Simulation summary

## Co4Ni3Pt in Pmma
r2SCAN results
shortest Co–Co bond length: 2.40 Å
shortest Ni–Ni bond length: 2.48 Å
minimum Co–Ni interatomic distance: 2.49 Å
minimum Ni–Pt interatomic distance: 2.50 Å